- YCuW2O8 (P-1), Co on Cu's site: r2SCAN with HSE06 band edges (remark: further charges may be stable) charge-state transition level (+/0) referenced to the VBM 1.46 eV, charge-state transition level (+/0) under the CBM 0.91 eV
- θ-Al₂O₃ (C2/m), vacant oxygen site next to substitutional gallium on the aluminum site (Va_O–Ga_Al): HSE06 (remark: shallow levels aren't counted) minimum stable charge -2 e
- YMgAu₄ intermetallic (C2/m), (2 0 1̄) facet, terminated by YAu₂ over MgAu₂: r²SCAN vacuum work function 3.95 eV
- LiCa7Ge3H3 (Pnma), self-trapped electron: r²SCAN (remark: no self-trapped carrier was found) polaron binding energy 0.00 eV